Simulation summary

formula & system & method & remark & quadrupole coupling C_Q of ⁶⁷Zn [MHz] & field-gradient asymmetry η \\
\hline
melt-quenched amorphous InGaZnO₄ (quench rate 3 K/ps) & Zn atom (bonded to 4 O at 1.94 to 2.09 Å), pristine structure from quench run 7 & r2SCAN & such values missed their lab check; a learned potential made the glass; the sign means little, as η is near 1 & 17.8 & 0.98 \\